Compound  Symmetry  System  Theory  Remark  Substitution energy [eV]
Cd2 Hg4 Se3 Te3  Cm, #8  Ga-on-Hg substitution (Ga_Hg) (next to 2 Se and 2 Te), substitution level 1/12  DFT (PBEsol)  doubtful  -0.21